DFT results

monoclinic HfO2 (space group #14), F_O–In_Hf, O site with 3 Hf ligands, mean bond length 2.08 Å, net spin moment 1 μB when the charge is -1 and 0 μB when it is -2 / HISS (remark: one charge is never the lowest (negative U); it has rearranged away from the named sites; one vibration describes it poorly; the host also self-traps holes; from an extrapolated curve; such barriers missed their lab check, and real ones can be far lower) / nonradiative hole capture barrier in the Marcus approximation, charge state -2 before capture 1.19 eV